formula	system	method	remark	¹⁷O quadrupolar coupling constant C_Q [MHz]	electric-field-gradient (EFG) asymmetry η
amorphous InGaZnO4 (cooled at 3 K/ps)	O atom (bonded to 1 In, 2 Ga and 1 Zn; 2.61 Å from the defect) at an O vacancy holding two H (charge +2; as one H on metal and a hydroxyl; the missing O was bonded to 3 In and 1 Zn; nearest metals In at 2.1 Å, In at 2.1 Å, In at 2.6 Å, Zn at 2.7 Å and Ga at 3.2 Å)	r²SCAN	such values missed their lab check; a learned potential made the glass	2.01	0.53